First-principles data

At the r2SCAN+rVV10 level, an unsupported 8-cation-layer Hf0.5Zr0.5O2 (112) slab cleaved from the tetragonal P42/nmc phase (indexed on a 3.6 × 3.6 × 5.2 Å cell, Hf and Zr in alternate planes, at -1.5% biaxial strain, bare) (remark: not checked against measurements) shows an effective coordination number in cation layer 1 from the surface, averaged over both faces of 5.3, an effective coordination number in cation layer 2 from the surface, averaged over both faces of 6.1, an effective coordination number in cation layer 3 from the surface, averaged over both faces of 6.7 and an effective coordination number in cation layer 4 from the surface, averaged over both faces of 6.3.

According to r2SCAN molecular dynamics, one impact of a neutral 5 eV Cl atom on Si(100)-2×1 fully covered by Br-Si-Si-Br dimers (incident along the normal, on a line that passes 0.93 Å from Br 2.1 Å above the top and 0.70 Å from Si at the top, slab at 0 K) (remark: not checked against measurements; one trajectory, not a mean) has an exit energy of the reflected Cl of 1.36 eV, a scattered Cl energy normalized to its incident energy of 27.2 %, a θf (scattered Cl, from normal) of 52 degrees and an angular deflection of the scattered chlorine from its initial direction of 128 degrees.

At the r2SCAN with semicore states level, an O atom (bonded to 2 In and 2 Ga at 1.91 to 2.38 Å) in amorphous In-Ga-Zn oxide (In:Ga:Zn = 1:2:1) (defect-free, quenched sample 5) (remark: such values missed their lab check; a learned potential made the glass) shows a ¹⁷O quadrupole coupling constant (C_Q) of 3.94 MHz.

According to r2SCAN+rVV10, monolayer TiOI2 in the NbOI2 structure (in a form with no polar shift, on its own relaxed lattice) (remark: not checked against measurements) has an energy relative to the polar phase of 80.58 meV per 8-atom cell.

At the optB86b-vdW on r2SCAN geometries level, Cd_{Mo} in Mo in Im-3m, No. 229 (remark: not checked against measurements) shows an E_sol(Cd) vs. bulk Cd of 1.56 eV.

At the RPBE//rev-vdW-DF2 level, the reaction Zr(CH3CH(CH2)CH3)I3* + H* → ZrI3* + CH3CH(CH3)CH3* on Al-terminated D023-ZrAl3(110) (remark: this method puts whole depositions too far uphill) shows a ΔE of reaction with adsorbates at infinite separation of -0.63 eV.

According to r2SCAN, a C_{As}-Si_{B} pair in zinc-blende BAs (charge 0, C3v symmetry, local vibrational mode: the highest of 9) has a harmonic vibrational frequency shift on substituting ¹³C for the defect's ¹²C of -20.7 1/cm and an isotopic shift Δν in the harmonic approximation (³⁰Si relative to ²⁸Si at the Si atom of the defect) of -1.9 1/cm.

At the DD-r2SCAN level, Ti on Si's site next to interstitial H in beta-Si3N4 in P63/m (in its lowest form at each charge) (remark: not checked against measurements) shows a (+1/0) charge transition level above the VBM of 3.19 eV, a pressure coefficient of ε(+1/0) − EV of 10 meV/GPa and a pressure dependence of the (+1/0) level depth below EC, d(EC − ET)/dP of 4 meV/GPa.

At the rev-vdW-DF2 level, substitutional Ir at the Mo site 1.5 Å below the Si-terminated Mo3Si(110) surface (remark: this method missed its lab check on pure metals) shows an Ir-for-Mo substitution energy vs. solid iridium and molybdenum of 0.40 eV and a segregation energy ΔE_seg referenced to a like site 4.1 Å beneath the surface (negative values favour this site) of -0.32 eV.

At the PBEsol (partly with r2SCAN force constants) + T-matrix and Boltzmann transport level, Cr_{Al} in B3 AlP (charge +1, 2 unpaired electrons, no free-carrier scattering) (remark: the same calculation in r2SCAN missed its lab check on dopants that give free carriers; the defect's scattering is probably a little low; leaves out scattering by the defect's spin or reorientation) shows a lattice thermal conductivity at room temperature for a defect concentration of 1 × 10¹⁷ cm⁻³ of 82.6 W/(m·K), a phonon thermal conductivity at room temperature and a defect density of 1 × 10¹⁸ cm⁻³ of 82.1 W/(m·K), a lattice thermal conductivity at room temperature for a defect concentration of 1 × 10¹⁹ cm⁻³ of 78.0 W/(m·K), a lattice thermal conductivity κL (300 K, 1e20 defects/cm³) of 56.5 W/(m·K) and a lattice thermal conductivity at room temperature for a defect concentration of 1 × 10²¹ cm⁻³ of 25.0 W/(m·K).

At the r2SCAN molecular dynamics level, the recoil ejection of Ga from the surface of GaAs(100)-(2×2), ending in As-S pairs (kick along the outward normal to the Ga atom, which has 3 Ga-As and 1 Ga-S bonds to the surface and lies 1.50 Å below the highest atom, 1.28 nm² cell at 0 K, one trajectory after a recoil of 9.38 eV) shows a net upward shift of the gallium atom 94.31 fs into the trajectory of 3.57 angstrom, a net upward shift of the gallium atom 111.55 fs into the trajectory of 4.08 angstrom, a net upward shift of the gallium atom 130.16 fs into the trajectory of 4.58 angstrom, a net upward shift of the gallium atom 150.33 fs into the trajectory of 5.07 angstrom, a net upward shift of the gallium atom 172.22 fs into the trajectory of 5.55 angstrom and a net upward shift of the gallium atom 195.6 fs into the trajectory of 6.01 angstrom.

According to r2SCAN+rVV10, the reaction O-Cu(acac)* + H2O → O-Cu(OH)* + Hacac (co-reactant's ligand exchange; following O-H* + Cu(acac)2 → O-Cu(acac)* + Hacac; the grafted Cu is bonded to one O of the surface) on hydroxylated (101) surface of α-cristobalite SiO2, 4.9 OH nm⁻², all single silanols (1.63 nm² cell) has a new Cu-O bond length in the product of 1.82 angstrom and a new H-O bond length in the product of 0.97 angstrom.

At the G0W0@ωB97X-D3(BJ)//ωB97X-D3(BJ) level, gaseous Ti(MeCp)F3 (name: trifluoro(methylcyclopentadienyl)titanium) (remark: not checked against measurements) shows an IE of occupied level 1, numbered from the top with degenerate levels merged of 9.7 eV, an IE of occupied level 2, numbered from the top with degenerate levels merged of 9.9 eV, an IE of occupied level 3, numbered from the top with degenerate levels merged of 13.3 eV, an IE of occupied level 4, numbered from the top with degenerate levels merged of 13.7 eV, an IE of occupied level 5, numbered from the top with degenerate levels merged of 13.7 eV and an IE of occupied level 6, numbered from the top with degenerate levels merged of 13.8 eV.

At the PBEsol level, the band of the torsion of CH3 bonded to Si (the lower in wavenumber of 2 such; one mode per cell) at the reacting site after the step SiMe3Cl → SiMe3* + Cl* on bare α-Al2O3(0001) slab (1.4 nm² cell) (remark: not checked against measurements; other bonds also changed, which the equation doesn't show; the product may have lower forms) shows an IR band intensity per simulation cell (electric field along the surface normal) of 2.0 km/mol.

At the r2SCAN on HSE06 geometries level, a F_{O}-F_{O} pair in ferroelectric orthorhombic HfO2 (charge +1, spin 1/2, on the O site with 3 Hf at a mean 2.10 Å and the O site with 3 Hf at a mean 2.10 Å, about C1 symmetry, nucleus: Hf with 7 O at 2.06 to 2.23 Å, 3.33 Å from the atom with the most spin) (remark: hardly checked against measurements for such a metal; this charge is never the stable one; the electron may be partly the host's own; the orbital term is left out, and may be large; the isotropic part lacks core polarization) shows an isotropic hyperfine coupling constant of ¹⁷⁷Hf of -14.7 MHz and a ¹⁷⁷Hf dipolar HFC A_dip (A∥ = A_iso + 2A_dip) of 1.74 MHz.

At the r2SCAN with semicore states level, an O atom (bonded to 2 In and 3 Zn at 1.99 to 2.34 Å) in amorphous indium-zinc oxide (1:5 In:Zn) (defect-free, quenched sample 5) (remark: such values missed their lab check; a learned potential made the glass; the sign means little, as η is near 1) shows a ¹⁷O quadrupole coupling constant (C_Q) of 1.10 MHz.